Calculations on InGa2AlSe4 (space group P3m1) with PBE+D3(BJ) yield an enthalpy of formation of -0.55 eV atom⁻¹.
Calculations on SiC (space group Pm) with DFT (PBEsol) yield an enthalpy of formation of 0.65 eV atom⁻¹. In the lab, SiC (cubic, beta, F-43m) shows a formation enthalpy of -65.3 kJ/mol (298.15 K).